MoRuAg [I4mm, No. 107]
functional: HSE12s
V/N: 15.7 Å^3/atom